{"compound": "Be3HgS2Se2", "space_group": "Cmm2, no. 35", "method": "HISS", "theoretical energy band gap [eV]": 3.20}
{"compound": "Ca2TeCl2", "space_group": "P-3m1", "method": "HSE06", "theoretical minimum vertical band gap [eV]": 4.077}
{"compound": "As4SO3", "space_group": "P1", "method": "HSE06+D3(BJ)", "remark": "doubtful: it includes the strain energy of another functional's geometry", "ΔH_mix relative to AsS (C2/m) and AsO (C2/m) [meV/atom]": 29.19}
{"compound": "CaLiSb", "space_group": "I4/mmm, no. 139", "method": "r2SCAN", "mean atomic volume [Å³/atom]": 26.4}
{"compound": "KSbTe2", "space_group": "R3m, no. 160", "method": "AK13", "mean electronic dielectric constant ε∞": 10.08, "direction-averaged n(0)": 3.175}
{"compound": "BrCsF2", "space_group": "Pnnm, no. 58", "system": "+1% biaxial strain in the (010) plane", "method": "WC", "mean atomic volume [Å³/atom]": 25.8}
{"compound": "Zr2Cr3Ir", "space_group": "R-3m", "method": "PBEsol", "elastic constant C33 [GPa]": 345.8, "elastic constant C44 [GPa]": 70.43, "ν (Hill average)": 0.360, "polycrystalline longitudinal sound velocity [km/s]": 5.600, "isotropic aggregate VS [km/s]": 2.615, "Debye temperature from elastic constants [K]": 355.3}
{"compound": "Cd2PbSeSnTe3", "space_group": "Pm, no. 6", "method": "MS0", "ΔHf [eV/atom]": -0.34}
{"compound": "BaInNi", "space_group": "P-6m2, no. 187", "method": "r2SCAN", "mean atomic volume [Å³/atom]": 28.9}
{"compound": "CuTa2", "space_group": "I4/mcm, no. 140", "method": "EAM (force field)", "Voigt–Reuss–Hill shear modulus [GPa]": 48.52, "aggregate Young's modulus Y (VRH) [GPa]": 131.8, "elastic constant C11 [GPa]": 227.7, "elastic constant C12 [GPa]": 178.2, "elastic constant C13 [GPa]": 113.2, "elastic constant C33 [GPa]": 174.2}
{"compound": "BC2Zn2", "space_group": "I4/mmm, no. 139", "method": "PBEsol", "bulk modulus [GPa]": 140}
{"compound": "Ba2ClGaO3", "space_group": "P4/nmm, no. 129", "method": "PBEsol", "elastic constant C13 [GPa]": 40.94, "elastic constant C33 [GPa]": 80.99, "elastic constant C44 [GPa]": 33.42, "ν (Hill average)": 0.273, "polycrystalline longitudinal sound velocity [km/s]": 4.499, "isotropic aggregate VS [km/s]": 2.512}
{"compound": "Al2Mg2SeTe4", "space_group": "P-3m1, no. 164", "system": "-1% uniaxial strain along [1-100]", "method": "r2SCAN+D3(BJ)", "theoretical energy band gap [eV]": 1.10}
{"compound": "CHf2S", "space_group": "R-3m, no. 166", "method": "PBEsol", "bulk modulus [GPa]": 177}
{"compound": "Ga3Pt2", "space_group": "P-3m1", "method": "r2SCAN", "lowest ω_opt(Γ) (< 0 if imaginary) [cm^-1]": 80.03}
{"compound": "ordered CaHf1.5Zr0.5Ir2", "space_group": "C222, no. 21", "method": "r2SCAN", "mean atomic volume [Å³/atom]": 22.1}